Ru3Nb, (0001)-oriented film, ~9 Å thick, outermost Ru replaced by Pt / PBEsol / workfunction 5.28 eV
Sn2Au3Pd2(010) surface in C2/m, 8.7 Å thick film / HSE06 / workfunction 4.57 eV
CrNb3(110) surface in Fm-3m, 6.7 Å thick film / PBEsol (remark: doubtful) / DOS within ~0.2 eV of EF 1.300 states/eV per atom
TaNb2W8 in C2/m, (110) surface, 9.3 Å film / HSE06 (remark: doubtful: it includes the strain energy of another functional's geometry) / surface energy per unit area 4.06 J/m²
Ru2Cr in C2/m / r²SCAN / average volume per atom 12.9 Å3/atom
InScTe3 in Cc, substitutional manganese impurity at the scandium site, 1/6 substitution / rVV10 / net magnetic moment of the simulation cell (spin only) 4.074 μ_B / maximum site-projected spin moment 3.974 μ_B
Mo3NbSe7Te in P1, substitutional scandium impurity at the molybdenum site (next to 5 Se and 1 Te), 1/6 substitution / r2SCAN+D3(BJ) / length of lattice vector a 3.420 angstrom / b 5.947 angstrom / c-axis length 13.43 angstrom / mean dopant-site bond length (CN = 6) 2.661 angstrom / relative change in volume per atom 2.820 %
Hf3PtCu2Zn3 in P-62m / PBEsol / E_f -0.39 eV atom⁻¹
ordered Mg0.5Zn0.5Se(010) surface in Pmc21, 21.3 Å thick film / HSE06 / surface energy per unit area 0.44 J/m²
PdS(11-20) surface in P63/mmc, 9.0 Å thick film / r²SCAN / theoretical Eg 0.00 eV [expt.: PdS (P42/m): band gap = 1.6 eV (approximate, n-type)]
Al4CuNi5(110) surface in P4/mmm, 4.1 Å thick film / r²SCAN / avg. NN distance rNN 2.415 angstrom / slab thickness d between the centres of the outermost atoms 2.330 angstrom / shortest interatomic distance d_min 2.376 angstrom
Mn5Si3-type Zr5Si3 in P63/mcm, Ca substituting for Zr (15-fold site), 1 in 20 / optB88-vdW (remark: doubtful: it includes the strain energy of another functional's geometry) / ΔE_sub 1.01 eV